Computed values

[DD-PBE0 on HSE06 geometries] 3C-SiC, Rh substituting for Si (RhSi), 3C polytype, charge -1, spin 1, about Cs symmetry, nucleus: C with 4 Si at 1.87 to 1.89 Å, 4.78 Å from the atom with the most spin, mean of 4 alike (remark: the ground state is unsure): isotropic ¹³C hyperfine coupling a = 13.4 MHz, axial ¹³C hyperfine coupling b (A∥ = a + 2b) = 0.83 MHz, net spin on the atom (in its Voronoi cell) = 0.019 electrons
[r2SCAN on HSE06 geometries] cubic diamond (C), substitutional Be (BeC), charge -1, spin 1/2, about C3v symmetry, nucleus: C with 4 C at 1.50 to 1.55 Å, 1.5 Å from the atom with the most spin, mean of 3 alike (remark: in a test radical the isotropic part was over 25% off the all-electron value): isotropic ¹³C hyperfine coupling a = -9.83 MHz, axial ¹³C hyperfine coupling b (A∥ = a + 2b) = 2.33 MHz